1. amorphous InGaZnO4, O atom (bonded to 1 In and 2 Ga; 2.86 Å from the defect) at an O vacancy holding one H (charge -1; as H on metal; the missing O was bonded to 1 In and 2 Ga; nearest metals Ga at 1.5 Å, Zn at 1.6 Å, Zn at 2.3 Å, Ga at 2.5 Å and Ga at 3.0 Å): HSE06 on r²SCAN geometries (remark: such values missed their lab check; a learned potential made the glass; metals trap two of the electrons, and in HSE06 such forms are almost never as stable as charge +1) C_Q (e²qQ/h) of ¹⁷O 6.23 MHz
2. α-cristobalite SiO2(101) surface with 4.9 single silanol groups per nm², band of the Ru-C stretch of CH bonded to two C and Ru (one mode per cell) at the reacting site after the step O-H* + RuCp2 → O-Ru(C5H5)* + CpH, in-plane cell area of 1.6 nm²: GGA-PBEsol (remark: such values missed their lab check in r2SCAN+rVV10; the product may have lower forms; less sure, as it couples to atoms that were held) vibrational frequency in the harmonic approximation 463 cm⁻¹
3. a 2-atom Mo cluster on bare NiSi(010), in the setting Pnma, whose b is the shortest axis, lowest form found, including any reaction with the surface: r²SCAN+rVV10 (remark: this method missed its lab check; may include a change of the surface itself; it reacts with the surface, and a lower structure may well be missing; the thin slab distorts; the surface is metastable, as it has a lower form) binding energy per atom relative to isolated adatoms (positive = bound) 0.12 eV, formation energy per metal atom (reference: bulk metal) 0.60 eV, per-atom atomisation energy of the adsorbed cluster into gas-phase atoms, leaving the clean slab 5.38 eV
4. bare Mo(110) surface, MoO2Cl2 adsorbed on a full inhibitor layer of hexafluoroacetylacetone (enol) (bound by Hhfac → C5HO2F6* + ½ H2; 2.6 per nm²), A = 1.54 nm² per cell: rev-vdW-DF2//r²SCAN+rVV10 (remark: not checked against measurements; it binds more strongly between the inhibitors) E_ads of the molecule (negative = bound) -0.29 eV
5. W/1H-NbS2 free-standing monolayer with one S2 double vacancy, both S atoms of a column removed (one W atom): RPBE on rev-vdW-DF2 geometries (remark: not checked against measurements) penetration barrier through the sheet from the landing site 2.15 eV
6. clean Si0.25Ge0.75(001)-2×1, band of the antisymmetric Ge-H stretch of GeH3 bonded to Si (one mode per cell) at the reacting site after the step GeH4(g) → GeH3* + H* (at the two atoms of one dimer (bare Si and bare Si)), in-plane cell area of 2.5 nm²: r²SCAN+rVV10 (remark: the product may have lower forms) avg. bond length (stretching bonds) 1.529 Å, Cartesian spring constant between the bonded atoms along the internuclear axis 15.7 eV/Å²
7. zincblende GaP in F-43m, No. 216, (Vac_P + Vac_Ga) complex, charge -1, spin 1/2, about Cs symmetry, nucleus: Ga with 4 P at 2.36 to 2.38 Å, 3.75 Å from the atom with the most spin, mean of 2 alike: HSE (remark: this charge is never the stable one; the isotropic part lacks core polarization) ⁶⁹Ga principal hyperfine coupling constant (smallest in magnitude) 41.3 MHz, ⁶⁹Ga principal hyperfine coupling constant (second largest in magnitude) 42.3 MHz, largest-magnitude principal value of the ⁶⁹Ga hyperfine tensor 50.1 MHz
8. a-Si3N4 surface at coverages of 4.3 nm⁻² for NH2 and 4.3 nm⁻² for NH, surface N atom (bonded to 2 H and 2 Si; donating an H bond to Cl; 1.0 Å below the adsorbate-free surface's top heavy atom) beside reacted HCl (split into Cl (with no bond to the surface) and H (on N)), coverage = 0.86/nm2: HSE06 ΔSCF on r²SCAN+rVV10 geometries (remark: its lab check passed, but had no case like this; one small patch, and a learned potential made the glass; the surface is metastable, as it has a lower form; other products may be lower) N 1s binding energy (referenced to the vacuum level of the adsorbate-free surface, calibrated to one measured line) 403.43 eV, XPS chemical shift of N 1s from the substrate component 2.36 eV
9. gaseous NiMe2, name: dimethylnickel: ωB97M-V//ωB97X-D3(BJ) (remark: a ground state's spin is unsure) GS spin multiplicity 3
10. free pair of neutral chlorine and selenium atoms, lowest-energy electronic state found: scalar-relativistic r²SCAN HOMO energy at 1.1 Å -3.23 eV, HOMO energy at 1.2 Å -3.44 eV, HOMO energy at 1.3 Å -3.69 eV, HOMO energy at 1.4 Å -3.97 eV, HOMO energy at 1.5 Å -4.26 eV, HOMO energy at 1.6 Å -4.55 eV
11. one Ta atom on free-standing monolayer 1H-WSe2 with one W vacancy, where it lands from below: r²SCAN+rVV10 (remark: the spin state depends on the k-mesh) Hirshfeld atomic spin moment, Ta 0.06 μ_B, total spin moment M_tot 1 μ_B
12. hydrogenated amorphous SiCN with 39 atomic percent hydrogen (simulated as Si36N22C28H54), reaction Si-C + H2O → Si-OH + H-C of one molecule with one Si-C bond, attack on Si bonded to 1 N and 3 C, cleaving one typical 1.9 Å bond to C that carries 1 H and 3 Si, at 104°, 110° and 121° to that bond: r²SCAN+rVV10 (remark: barely checked against measurements; the glass is a bond-switching model; probably about 0.2 eV too low, to judge by coupled cluster on molecules) relative TS energy ΔETS (w.r.t. the gas-phase reactant and guest-free glass) 2.09 eV, activation energy Ea from the lowest-energy pre-reaction state at the bond 2.09 eV
13. a parallel bilayer of BN in Ab Ab stacking, under a vertical pressure of 1 GPa, sites lettered from the bottom, anions in capitals: HSE06-D3(BJ) on r²SCAN+rVV10 geometries (remark: not checked against measurements; sensitive to the layer spacing, which this method didn't relax) energy (enthalpy) relative to Ab Bc stacking 30.98 meV per unit cell
14. wurtzite ZnO in P63mc, No. 186, (H_i + Vac_Zn) complex, charge +1, spin 1, about Cs symmetry, nucleus: O with 4 Zn at 1.95 to 1.99 Å, 3.04 Å from the atom with the most spin, mean of 2 alike: PBEsol on HSE06 geometries ¹⁷O hyperfine coupling (Axx + Ayy + Azz)/3 -0.76 MHz, anisotropic ¹⁷O hyperfine coupling constant b (A∥ = a + 2b) -3.24 MHz, ¹⁷O CQ -0.52 MHz, site spin magnetisation (Voronoi-cell integration) 0.044 electrons
15. a-GaZnO (Ga:Zn = 1:1), O atom (bonded to 3 Ga; 2.93 Å from the defect) at an O vacancy holding one H (charge +1; as H on metal; the missing O was bonded to 2 Ga and 2 Zn; nearest metals Ga at 1.8 Å, Zn at 2.0 Å, Ga at 2.5 Å, Zn at 2.7 Å and Zn at 2.9 Å): r²SCAN (remark: such values missed their lab check; a learned potential made the glass) C_Q (e²qQ/h) of ¹⁷O 5.29 MHz, asymmetry parameter of the nuclear quadrupole interaction 0.29
16. gas-phase reaction CH3CCCCH → CH2CCCCH + H: a collision-limit estimate on ωB97M-V//PBE0-D3(BJ) with Lindemann falloff (remark: not checked against measurements) log10 of the upper limit to the rate constant in s⁻¹ at 300 °C in 100 Pa of N2 -16.4
17. Th at the coincidence interface of Ir(111) with two sheets of graphene, most stable site, one solute atom per 0.83 nm², matched at 13:16 surface cells, rotated by 13.9°, graphene strained by -0.5% and -0.5%: r²SCAN+rVV10 (remark: an idealized interface, with no sites tried inside the graphene) r_min(Th–Ir) measured from the solute 2.93 Å, r_min(Th–C) measured from the solute 2.95 Å, Q_Bader(Th solute) 1.93 e, magnetic moment of the Th solute (Hirshfeld) 0.00 μ_B, V_Voronoi of the Th solute 20.1 Å^3
18. gas-phase reaction SiI3CH2CHCH2 → SiI2CHCHCH2 + HI: RPBE//PBE0-D3(BJ) (remark: not checked against measurements) enthalpy of reaction at 298 K 225.5 kJ/mol
19. multilayer MoSe2 with 8 layers in the AbA-BcB-CaC-AbA-BcB-CaC-AbA-BcB configuration, stacking listed bottom to top, anions in uppercase: rev-vdW-DF2 (remark: not checked against measurements) interplanar spacing across the van der Waals gap between layers 7 and 8 from the bottom 3.151 Å
20. solid C2H8ClNOSi (SMILES C[N+]1(C)O[SiH2-]1Cl), molecular crystal, space group P-1, 2 formula units per primitive cell: rev-vdW-DF2 (remark: this method missed its lab check on differences between like compounds; probably too high, as the crystal has no thermal expansion or disorder) S_gas − S_solid at 298 K and 1 bar 190 J/(mol K)
21. amorphous In-Ga-Zn oxide (In:Ga:Zn = 5:1:3), In atom (bonded to 5 O and 1 H; to 6 O without the defect; 1.98 Å from the defect) at an O vacancy holding one H (charge -1; as H on metal; the missing O was bonded to 2 In, 1 Ga and 1 Zn; nearest metals Ga at 2.0 Å, In at 2.2 Å, In at 2.2 Å, Zn at 2.3 Å and In at 3.4 Å): HSE06 on r²SCAN geometries (remark: such values missed their lab check, which had only other elements; a learned potential made the glass; it may ionize in a larger cell; metals trap two of the electrons, and in HSE06 such forms are almost never as stable as charge +1) C_Q (e²qQ/h) of ¹¹⁵In 224 MHz
22. bare Co(0001) surface, reaction Ru(EtCp)2 → Ru(EtCp)* + EtCp* (Ru(EtCp)2 = bis(ethylcyclopentadienyl)ruthenium) at a full inhibitor layer of acetic acid (bound by AcOH → C2H3O2* + ½ H2; 6.8 per nm²), less one molecule per cell,, 1.47 nm² slab cell, gas phase at 10 Pa: transition-state theory on optB88-vdW//r²SCAN+rVV10 (remark: not checked against measurements; from a constrained structure, not a true saddle; the inhibitors move aside, over an unknown barrier; with estimated vibrations) log10 of the rate constant from the adsorbed state in s⁻¹ at 250 °C -30.7
23. pristine monoclinic HfO2(-111), C atom (bonded to O and 2 C) of intact adsorbed acetylacetone (enol), coverage = 0.76/nm2: r²SCAN ΔSCF on r²SCAN+rVV10 geometries (remark: not checked against measurements; at best metastable, as a reacted form is lower) C 1s core-level shift relative to C bonded to O and 2 C in gas-phase Hacac (heavy-atom neighbors at 1.31, 1.38 and 1.49 Å) -1.03 eV, initial-state part of the C 1s shift (relative to C bonded to O and 2 C in gaseous Hacac, 1.31, 1.38 and 1.49 Å from its heavy neighbours) 0.44 eV, final-state (screening) part of the C 1s shift (relative to C bonded to O and 2 C in gaseous Hacac, 1.31, 1.38 and 1.49 Å from its heavy neighbours) -1.47 eV
24. self-trapped holes (a peroxide at charge +2) in amorphous In-Ga-Zn oxide (In:Ga:Zn = 2:1:3), on atoms within a few Å of an O site at the top of the valence band, originally bonded to Zn at 1.93 Å, In at 2.04 Å, In at 2.07 Å: HISS (remark: a learned potential made the glass; not checked against measurements, and a related check on crystals missed; one site in one model) (0/2+) CTL below the CBM 1.97 eV, (0/2+) CTL above the VBM 1.23 eV
25. gaseous TaCl(OH), name: chloro(hydroxo)tantalum: binary-encounter-Bethe (BEB) theory on Hartree-Fock orbitals with an ωB97M-V threshold (remark: not checked against measurements; Hartree-Fock's electronic state may differ from DFT's; a ground state's spin is unsure) total electron-impact ionization cross section Q_ion(8 eV) 0.0751 Å², total electron-impact ionization cross section Q_ion(10 eV) 0.584 Å², total electron-impact ionization cross section Q_ion(12 eV) 1.19 Å², total electron-impact ionization cross section Q_ion(15 eV) 2.60 Å², total electron-impact ionization cross section Q_ion(20 eV) 4.99 Å², total electron-impact ionization cross section Q_ion(30 eV) 7.87 Å²
26. the aqueous cleavage of the Si-N bond of Si(NH2)2F-NHSiH3 (a cluster model of silicon nitride) by HF, 6 further explicit waters, etchant at 1 mol/L, associative path: ωB97M-V/C-PCM//B3LYP-D4 (remark: this method missed its lab check) Gibbs free energy of the fourth intermediate (adduct) relative to the separated reactants at 25 °C -70.6 kJ/mol, ΔG(TS5) vs. separated reactants (H transfer, 25 °C) -35.7 kJ/mol, Gibbs free energy of the fifth intermediate (adduct) relative to the separated reactants at 25 °C -35.7 kJ/mol, Gibbs energy of the sixth transition state relative to the separated reactants (H transfer, 25 °C) -25.5 kJ/mol, free-energy change for forming the sixth intermediate (adduct) from the separated reactants at 25 °C -24.9 kJ/mol, Gibbs energy of the seventh transition state relative to the separated reactants (Si-N breaks, 25 °C) -12.7 kJ/mol
27. a-InZnO (In:Zn = 1:1), O atom (bonded to 2 In and 2 Zn at 1.97 to 2.28 Å) (the higher in coupling of 2 such), pristine structure from quench run 1: r²SCAN (remark: such values missed their lab check; a learned potential made the glass) C_Q (e²qQ/h) of ¹⁷O 2.61 MHz, asymmetry parameter of the nuclear quadrupole interaction 0.33
28. the reaction TaNF3* → TaNF2* + F* on N-terminated ε-TaN(10-11): r²SCAN+rVV10//rev-vdW-DF2 (remark: this method puts whole depositions too far uphill) surface reaction energy ΔE, each adsorbate in its own cell -0.49 eV
29. Ni in Fm-3m, No. 225, substitutional Au on the Ni site at the 1/2⟨110⟩ edge dislocation, b = 1/2⟨110⟩, line direction ⟨112⟩, slip plane (111), defect spacing of 8.7 Å along the line: RPBE (remark: the same calculation in r2SCAN missed its lab check) dislocation binding energy Eb (Eb > 0 means attraction) 0.44 eV
30. Cu in Fm-3m, No. 225, Zr_Cu-H_i pair, separated by 2.07 Å, 4 host atoms adjacent to both, 5 Cu around H, 108-site supercell: PBEsol on rescaled r²SCAN geometries (remark: not checked against measurements) Eb (positive if bound) 0.029 eV
31. amorphous SiC:H with a hydrogen content of 42 at.% (simulation cell Si40C44H60), one NO molecule, lowest-energy site in one cell, centered 2.91 Å from the nearest atom of the pristine glass, shortest contact O–H 2.60 Å: r²SCAN+rVV10 (remark: not checked against measurements; the glass is a bond-switching model; the search can miss sites where the gas takes an electron or reacts) incorporation energy E_inc (free-gas reference, negative means bound) -0.37 eV, zero-point vibrational energy (ZPVE) correction to the solution energy 0.02 eV
32. amorphous AlF3 (a-AlF3), ligand transfer F* + SiCl4 → Cl* + SiFCl3, which hands Cl to a top Al atom (originally bonded to 5 F), surface area of 1.39 nm² per cell: ωB97M-V//r²SCAN+rVV10 (remark: r2SCAN+rVV10 missed its lab check on barriers; a higher saddle may lie on the way; one site of one small amorphous model; the barrier may be largely the molecule's release from another site) Ea from the adsorbed state 1.10 eV, apparent activation barrier relative to the separated reactants 0.38 eV, reverse barrier from the adsorbed products 1.05 eV, overall barrier height with desorption, max(Ej − Ei) for state j after state i 1.10 eV